DFT results

Crystal & Method & Remark & Shortest O-O distance [Å] & Shortest O-Ti distance [Å] & Shortest Ti-Ti distance [Å] \\
\hline
Σ5 (210)[001] symmetric tilt grain boundary in rutile TiO2 & DFT-r2SCAN & may depend on the cell's size; a lower structure may exist & 2.48 & 1.81 & 2.83 \\